Computed values

| compound | space group | case | experiment | method | result |
|---|---|---|---|---|---|
| SnGe7Se3Te5 | Pm | - | - | DFT-r2SCAN | lattice parameter a 8.868 angstrom; unit cell dimension b 4.134 angstrom; unit-cell edge length c 12.44 angstrom |
| VTe2 | P-3m1 | - | a = 3.689, c = 6.405 Å (CdI2 type) | r2SCAN+rVV10 | lattice parameter a 3.710 angstrom; unit-cell edge length c 6.543 angstrom |
| BiScO3 | P-1 | neutral O vacancy (V_{O}) (next to 1 Bi and 1 Sc), 30-atom host supercell | - | DFT-PBEsol | median optical excitation energy 5.119 eV |
| GaCoRuV | P4mm | - | - | DFT-PBEsol | longitudinal acoustic velocity (polycrystalline average) 5.858 km s⁻¹; aggregate shear-wave velocity V_S 2.947 km s⁻¹; elastic-constant Debye temperature T_D 424.9 K |